Computed values

Crystal  Symmetry  System  Functional  Remark  Formation energy [eV/atom]  lab value
TiCdBr3Cl3  -  freestanding sheet  DFT (PBEsol)  -  -1.31  -
hafnium zirconium platinum germanide (HfZr3Pt4Ge4)  P-43m  -  PET-OMat-S (machine-learned potential)  -  -1.00  -
AgSbTeSe  I-4m2  -  DFT (PBEsol)  -  -0.06  -
osbornite (TiN)  -  -  DFT (r2SCAN)  -  -1.95  formation enthalpy -336.2 kJ/mol (B1, 298 K)
lanthanum lutetium telluride (LaLuTe6)  -  freestanding sheet  SevenNet-0 (machine-learned potential)  -  -0.99  -
indium aluminum nitride (InAlN2)  Pmn21  -  DFT (r2SCAN)  doubtful: it includes the strain energy of another functional's geometry  -0.78  -
GeSiP2  Cm  -  PBE+D3  doubtful: it includes the strain energy of another functional's geometry  -0.08  -
Ge2As2O  Cmc21  -  DFT (PBE)  -  -0.38  -